Simulation summary

| Compound | Case | Functional | Remark | Result |
|---|---|---|---|---|
| 2H-MoS2 (P63/mmc) with O on 2.08% of the S sites (7.7×10²⁰ cm⁻³) | bulk layered crystal, periodic array of neutral dopants, at the undoped r2SCAN+rVV10 lattice, site symmetry 3m | r²SCAN+rVV10 | not checked against measurements | ⟨d$_{NN}$⟩ around O 2.068 angstrom; distance of O from the ideal lattice position 0.50 angstrom; mean nearest-neighbour distance at the substitution site in the pristine host 2.405 angstrom |
| 2H-MoTe$_2$:O (P63/mmc, [O] = 2.6×10²⁰ cm⁻³, 1% of Te sites) | bulk van der Waals crystal, ordered neutral dopants, lattice fixed at undoped-host r2SCAN+rVV10 values, 3m site | r²SCAN+rVV10 | not checked against measurements | ⟨d$_{NN}$⟩ around O 2.067 angstrom; distance of O from the ideal lattice position 0.91 angstrom; mean nearest-neighbour distance at the substitution site in the pristine host 2.722 angstrom |
| hexagonal AlN (P63mc) with O substituting for 6.25% of the N atoms (3.0×10²¹ cm⁻³) | neutral impurities periodically arranged on sites of 3m symmetry, cell dimensions from r2SCAN for the undoped crystal | r2SCAN | not checked against measurements | ⟨d$_{NN}$⟩ around O 1.935 angstrom; shortest O nearest-neighbor distance 1.901 angstrom; longest bond length around O 1.947 angstrom; distance of O from the ideal lattice position 0.10 angstrom; mean nearest-neighbour distance at the substitution site in the pristine host 1.891 angstrom |